First-principles data

When an F atom (in F5Mo; bonded to Mo) of the adsorbed product of the step MoF6 → MoF5* + F* on Cu(111) (clean surface) (θ = 1.14 nm⁻²) is calculated with PBEsol ΔSCF on r2SCAN+rVV10 geometries (remark: not checked against measurements; may be in another magnetic state; the product may have lower forms), the ΔBE(F 1s) vs. F bonded to Mo in MoF$_{6}$(g) (adsorbate-free surface work function Φ added) is -4.67 eV.

When an F atom (bonded to 2 Hf of the surface; accepting an H bond from O) of reacted hexafluorobutadiene (split into F (on Hf) and C4F5 (on O)) on hydroxylated (-111) surface of monoclinic HfO$_{2}$ (2.3 terminal OH/nm², 2.3 bridging OH/nm², 2.3 H$_{2}$O/nm²) (θ = 0.76 nm⁻²) is calculated with HSE06 ΔSCF on r2SCAN+rVV10 geometries (remark: not checked against measurements; other products may be lower), the F 1s BE shift from gas-phase C$_{4}$F$_{6}$ F bonded to C with a 1.31 Å F–C bond is -5.22 eV.

When an F atom (in F3S; bonded to S; F-S 1.73 Å; one of 2 alike) of reacted SF4 (split into CH3F3S (with CH3 from the slab, with no bond to the surface) and F (on Si)) on α-cristobalite SiO$_{2}$(101) with OSiMe3 and OH coverages of 2.4 and 2.4 nm⁻² (θ = 0.61 nm⁻²) is calculated with HSE06 ΔSCF on r2SCAN+rVV10 geometries (remark: not checked against measurements; one of several forms of this termination; other products may be lower), the core-level F 1s binding-energy shift relative to F bonded to S in gaseous SF$_{4}$, a mean over 4 such atoms is -4.03 eV.

When the Zn-F pair (Zn$_{Al}$–F$_{O}$) in corundum (Al$_{2}$O$_{3}$) (charge -2, atom: F with 3 Al at 1.77 to 2.29 Å, 3 O at 2.16 to 2.29 Å and 1 Zn at 2.17 Å, part of the defect) is calculated with r2SCAN ΔSCF (remark: such values missed their lab check, which had only other elements), the F 1s core-level binding energy shift relative to substitutional F on the O site in charge state +1 is -4.58 eV, the F 1s BE shift due to initial-state effects, relative to the F-on-O defect at q = +1 is -4.29 eV and the final-state contribution to the F 1s core-level shift relative to F on the O site in charge state +1 is -0.29 eV.

We ran HSE06 ΔSCF on r2SCAN+rVV10 geometries on an F atom (in HF, which has no bond to the surface; bonded to H; donating an H bond to F) of reacted F2 (split into HF (with H from the slab, with no bond to the surface) and F (on Ge)) on Ge(100)-(2×1), with one H on each dimer atom (coverage 0.78 per nm²) (remark: not checked against measurements; other products may be lower) and found that its F 1s binding energy minus that of F bonded to F in gaseous F$_{2}$ is -6.14 eV.

When an F atom (bonded to C; F-C 1.34 Å; one of 3 alike) of intact adsorbed hexafluoroacetylacetone (enol) on Ru(0001) (clean surface) (θ = 0.99 nm⁻²) is calculated with RPBE ΔSCF on r2SCAN+rVV10 geometries (remark: not checked against measurements), the core-level F 1s binding-energy shift (relative to F bonded to C in gaseous Hhfac, a mean over 3 such atoms, after adding the adsorbate-free surface's work function) is -1.95 eV.

When the S-F pair (S$_{N}$–F$_{N}$) in wurtzite GaN (charge +1, atom: F with 3 Ga at 1.92 to 2.41 Å, part of the defect) is calculated with PBEsol ΔSCF on r2SCAN geometries (remark: such values missed their lab check, which had only other elements), the F 1s core-level binding energy shift relative to substitutional F on the N site in charge state +2 is -1.28 eV.

We ran PBEsol ΔSCF on r2SCAN+rVV10 geometries on an F atom (in F4Mo; bonded to Mo; one of 2 alike) of reacted MoF6 (split into F4Mo (on Ta) and 2 × F (on Ta)) on bare θ-TaN(0001), ending in Ta (θ = 1.12 nm⁻²) (remark: not checked against measurements; the surface is metastable, as it has a lower form; other products may be lower) and found that its ΔBE(F 1s) vs. F bonded to Mo in MoF$_{6}$(g) (adsorbate-free surface work function Φ added) is -3.87 eV.

When an F atom (bonded to Si and Ti of the surface) of reacted SF4 (split into S (on Si and Ti), 3 × F (on Ti) and F (on Si and Ti)) on bare (001) surface of C54-TiSi$_{2}$ (θ = 0.64 nm⁻²) is calculated with RPBE ΔSCF on r2SCAN+rVV10 geometries (remark: not checked against measurements; the thin slab distorts; the surface is metastable, as it has a lower form; other products may be lower), the ΔE$_{B}$(F 1s) + Φ(adsorbate-free surface), relative to the average over 4 F bonded to S in gaseous SF$_{4}$ is -4.99 eV.

When the F-Al pair (F$_{O}$–Al$_{Ti}$) in tetragonal TiSrO$_{3}$ (charge 0, on the O site with 2 Ti at 1.96 Å and 4 Sr at 2.76 Å, atom: F with 1 Al at 1.95 Å, 1 Ti at 2.21 Å and 4 Sr at 2.71 to 2.84 Å, part of the defect) is calculated with r2SCAN ΔSCF (remark: such values missed their lab check, which had only other elements), the F 1s core-level binding energy shift relative to substitutional F on the O site in charge state +1 is 0.14 eV, the F 1s BE shift due to initial-state effects, relative to the F-on-O defect at q = +1 is -0.02 eV and the final-state contribution to the F 1s core-level shift relative to F on the O site in charge state +1 is 0.16 eV.

When the F-Al pair (F$_{O}$–Al$_{Y}$) in C-type Y$_{2}$O$_{3}$ (charge +1, on the Y site with 6 O at 2.25 to 2.33 Å, atom: F with 3 Y at 2.25 to 2.31 Å, 3 O at 2.77 to 2.86 Å and 1 Al at 2.91 Å, part of the defect) is calculated with HSE06 ΔSCF on r2SCAN geometries (remark: such values missed their lab check, which had only other elements), the F 1s core-level binding energy shift relative to substitutional F on the O site in charge state +1 is -0.50 eV.

We ran all-electron r2SCAN ΔSCF on r2SCAN+rVV10 geometries on an F atom (bonded to Sn; one of 4 alike) of gaseous tin tetrafluoride (SnF4) (molecule in isolation) and found that its F 1s BE shift (reference: F attached to H in HF vapor) is -1.39 eV.

When an F atom (in F3Ti; bonded to Ti; one of 3 alike) of the adsorbed product of the step O-H* + TiF4 → O-TiF3* + HF on hydroxylated (001) face of anatase-phase TiO$_{2}$ bearing 4.7 terminal OH groups per square nanometer (θ = 0.78 nm⁻²) is calculated with r2SCAN ΔSCF on r2SCAN+rVV10 geometries (remark: not checked against measurements; the real surface's full reconstruction is left out; the product may have lower forms), the F 1s BE shift (reference: F attached to Ti in TiF$_{4}$ vapor) is -2.78 eV, the initial-state component of the F 1s binding energy shift with respect to F bound to Ti in gaseous TiF$_{4}$ is -1.22 eV and the core-hole screening part of the F 1s CLS relative to F bonded to Ti in an isolated TiF$_{4}$ molecule is -1.56 eV.

When an F atom (in F6W; bonded to W; one of 4 alike) of reacted WF6 (turned into F6OW (with O from the slab, on Al)) on AlN(10-10), with one OH on each top Al and one H on each top N (coverage 1.08 per nm²) is calculated with PBEsol ΔSCF on r2SCAN+rVV10 geometries (remark: not checked against measurements; the surface is metastable, as it has a lower form; other products may be lower), the F 1s BE shift (reference: F attached to W in WF$_{6}$ vapor) is -3.00 eV.

We ran HSE06 ΔSCF on r2SCAN+rVV10 geometries on an F atom (bonded to Si of the surface; F-surface Si 1.63 Å) of reacted F2 (split into 2 × F (on Si)) on Si0.5Ge0.5(100)-(2×1), with one Cl on each dimer atom (coverage 0.82 per nm²) (remark: not checked against measurements; one random arrangement of the alloy; other products may be lower) and found that its F 1s binding energy minus that of F bonded to F in gaseous F$_{2}$ is -5.27 eV.

We ran r2SCAN ΔSCF on the F-Y pair (F$_{i}$–Y$_{Ca}$) in α-CaF$_{2}$ (charge 0, atom: F with 1 Y at 2.37 Å, 8 F at 2.41 to 2.57 Å and 5 Ca at 2.64 to 2.82 Å, part of the defect) (remark: such values missed their lab check, which had only other elements) and found that its change in fluorine 1s binding energy from its perfect-crystal value is -1.38 eV, its initial-state contribution to the F 1s core-level shift relative to the perfect crystal is -1.18 eV and its final-state relaxation contribution to the F 1s BE shift from the perfect-lattice value is -0.20 eV.